First-principles data

formula; system; method; remark; C 1s BE (vs. E_vac of the adsorbate-free surface, one-point calibration to experiment) [eV]
α-cristobalite SiO2 (101) with silanol number α_OH = 4.9 nm⁻² (single silanols); "C atom (in C13H17Hf; bonded to 3 H and Hf) of the adsorbed product of the step O-H* + Hf(MeCp)2Me(OMe) → O-Hf(MeCp)2Me* + MeOH, areal coverage of 0.61 per square nanometer"; r²SCAN ΔSCF on r²SCAN+rVV10 geometries; "its lab check passed, but had no case like this; the product may have lower forms"; 288.78